Calculations on La4RuPd (#15) with DFT-r2SCAN yield a density of states at the Fermi energy of 0.90 per eV per atom.
With DFT-r2SCAN, we obtain for Ni2RhPt3 (#123) a number of electrons in occupied 3d states per Ni atom of 8.7, a centroid of the occupied Ni 3d PDOS (EF = 0) of -2.08 eV, a number of electrons in occupied 4d states per Rh atom of 8.2, a centroid of the occupied Rh 4d PDOS (EF = 0) of -2.72 eV, a number of electrons in occupied 5d states per Pt atom of 9.0 and a centroid of the occupied Pt 5d PDOS (EF = 0) of -3.69 eV.
With r2SCAN shifted to the HSE06 gap, we obtain for Ba2CoN2 (#12) a long-wavelength refractive index of 2.97, an electronic part of the relative permittivity (εel) of 8.85, a n(589 nm) of 2.76, a long-wavelength refractive-index anisotropy of 0.704, a birefringence (λ = 589 nm) of 0.776 and an E_onset (direct absorption, α = 1/μm) of 1.52 eV.
Calculations on La3InCrS7 (#1) with DFT-r2SCAN yield an electron density-of-states effective mass of 6.1 m_0, a conduction-band effective DOS at room temperature of 3.7e+20 cm^-3, a gap to the next-higher conduction band in the same spin channel of 0.42 eV, a ΔE from CBM to opposite-spin CBM of 0.01 eV, an effective mass of holes of 8.0 m_0 and an effective hole mass for density of states calculations of 4.1 m_0.
With r2SCAN+rVV10, we obtain for CaReBr6 (#148) a mean Re spin magnetic moment including the spin polarization it induces of 3 Bohr magnetons.
Calculations on Ba2Pd4InGa3 (#115) with DFT-r2SCAN yield a G of 17.4 GPa, a Young's modulus of 48.3 GPa, a Poisson ratio of 0.39, a theoretical density of 7.72 g cm⁻³, a bulk modulus of 73.1 GPa and a universal elastic anisotropy (AU) of 1.4.
Calculations on Tl4Dy3YS8 (#166) with r2SCAN+rVV10 yield an ab-plane effective electron mass of 1.3 m_0 and an effective mass of electrons along the crystallographic c axis of 0.72 m_0.
Calculations on C18H20N4NiO6 (#2) with r2SCAN+rVV10 yield a Nv at room temperature of 2.6e+20 cm^-3, an energy separation to the next valence band of the same spin of 0.52 eV and an energy separation between the spin-up and spin-down valence-band maxima of 0.25 eV.